{"formula": "reaction Mo(PhMe)2(g) + 3 H2(g) → Mo(s) + PhMe(g) + 7/2 C2H4(g)", "xc": "rev-vdW-DF2", "remark": "this method missed its lab check, putting depositions too far uphill", "electronic reaction energy [eV]": 0.00, "reaction free energy with each gas at 1 bar (200 °C) [eV]": -0.75, "reaction free energy with each gas at 1 bar (300 °C) [eV]": -0.98, "reaction free energy with each gas at 1 bar (400 °C) [eV]": -1.20}